First-principles data

crystal & functional & remark & result \\
\hline
CaS (100)/cubic CdS (110) stack & r2SCAN+rVV10 & - & work of separation 0.728 J/m²; shortest distance across 2.69 Å; interface dipole -1.61 eV \\
TaNi3 (010)/BAs (110) stack & r2SCAN+rVV10 & this method failed a lab check: work of separation & work of separation 3.38 J/m² \\